Simulation summary

[r²SCAN+SOC] Sr2CaAu (010) surface (space group Pnma, No. 62), t_film = 15.5 Å: DOS near EF (about ±0.2 eV) = 0.895 states/eV per atom
[HSE12s] Sc3CoCu2 (010) surface (space group Cmmm, No. 65), t_film = 6.7 Å: DOS near EF (about ±0.2 eV) = 0.430 states/eV per atom
[DFT-r2SCAN] ZrAgAl, (100)-oriented film, around 11 angstroms thick, outermost silver swapped out for copper: DOS near EF (about ±0.2 eV) = 0.714 states/eV per atom
[DFT-r2SCAN] Pt2NiSi4 (space group R-3m), (11-20) surface, 9.4 Å film: DOS near EF (about ±0.2 eV) = 0.401 states/eV per atom
[DFT-HSE06] AuIn2Sn2Sb (space group R-3m), (11-20) surface, 8.1 Å film: DOS near EF (about ±0.2 eV) = 0.476 states/eV per atom
[MS-B86bl] Ba3SnCl2 (010) surface (space group Immm, No. 71), t_film = 9.9 Å: DOS near EF (about ±0.2 eV) = 0.240 states/eV per atom
[MS1] Hf2TaRu (110) surface (space group P4/mmm, No. 123), t_film = 6.8 Å: DOS near EF (about ±0.2 eV) = 0.945 states/eV per atom
[DFT-r2SCAN] MnAsS4 (space group C2/m): DOS near EF (about ±0.2 eV) = 0.162 states/eV per atom, spin polarization near the Fermi level = -9.80 %, maximum local spin moment = 2.797 μ_B
[DFT-r2SCAN] TaRu2In (space group Fm-3m): DOS near EF (about ±0.2 eV) = 0.130 states/eV per atom
[vdW-DF3-opt2] ScNb2B4 (010) surface (space group Immm, No. 71), t_film = 8.4 Å: DOS near EF (about ±0.2 eV) = 0.661 states/eV per atom
[r²SCAN+rVV10] Co3In2O8 (110) surface (space group C2/m, No. 12), t_film = 14.8 Å: DOS near EF (about ±0.2 eV) = 0.305 states/eV per atom, spin polarization near the Fermi level = -93.03 %, maximum local spin moment = 1.881 μ_B
[HSE03] HfCu2Al (10-10) surface (space group P63/mmc, No. 194), t_film = 3.6 Å: DOS near EF (about ±0.2 eV) = 0.718 states/eV per atom
[DFT-PBEsol] Sc5ZrRh4 (space group P4/mmm): DOS near EF (about ±0.2 eV) = 0.672 states/eV per atom, shear modulus (VRH average) = 50.06 GPa, polycrystalline Young's modulus (Hill) = 132.2 GPa, c11 = 189.2 GPa, c12 = 105.9 GPa, c13 = 88.55 GPa
[r²SCAN+SOC] Ta3V2C5 (100) surface (space group C2/m, No. 12), t_film = 4.4 Å: DOS near EF (about ±0.2 eV) = 0.486 states/eV per atom
[DFT-PBEsol] Sc6Sb5Se (space group C2/m), (010) surface, 6.1 Å film: DOS near EF (about ±0.2 eV) = 0.665 states/eV per atom
[r²SCAN+SOC] YAlSi2 (space group P-3m1), (10-11) surface, 13.5 Å film (remark: doubtful): DOS near EF (about ±0.2 eV) = 0.415 states/eV per atom
[DFT-PBEsol] MgZr2Mo (space group P4/mmm): DOS near EF (about ±0.2 eV) = 0.935 states/eV per atom, average band velocity magnitude at EF = 3.315 10⁵ m/s
[DFT-r2SCAN] Ba3Pt7Ga2 (space group C2/m), (100) surface, 9.2 Å film: DOS near EF (about ±0.2 eV) = 0.423 states/eV per atom
[DFT-PBEsol] CaTi2Ga4 (100) surface (space group I4/mmm, No. 139), t_film = 6.8 Å: DOS near EF (about ±0.2 eV) = 0.758 states/eV per atom
[HSEsol] Ba3Ag2Sn2, (001)-oriented film, about 8 Å thick, orientation given in the ordered crystal's axes, with silicon in place of the outermost tin: DOS near EF (about ±0.2 eV) = 0.478 states/eV per atom
[DFT-r2SCAN] SrTl (110) surface (space group Pm-3m, No. 221), t_film = 8.5 Å: DOS near EF (about ±0.2 eV) = 0.796 states/eV per atom
[DFT-HSE06] Ag2ClF2 (space group Fddd, No. 70): DOS near EF (about ±0.2 eV) = 0.445 states/eV per atom
[HISS] Ca5Pd4Au (110) surface (space group P4/mmm, No. 123), t_film = 9.9 Å: DOS near EF (about ±0.2 eV) = 0.315 states/eV per atom
[HISS] RuPt2 (001) surface (space group I4/mmm, No. 139), t_film = 17.5 Å: DOS near EF (about ±0.2 eV) = 0.814 states/eV per atom